compound; symmetry; case; method; result
Zr3GeO8; P-43m; -; GGA-PBEsol; low-frequency dielectric constant 21
Ni-Fe compound NiFe; R3m; cobalt on the nickel site (site 1 of 4), 6.25% Co-doped; GGA-PBEsol; "density of states within about 0.4 eV of the Fermi energy 1.185 states/eV per atom; electron spin polarization in an energy window around EF -27.37 %; total magnetization of the cell 50.07 μB; highest spin magnetic moment among all atomic sites 2.460 μB"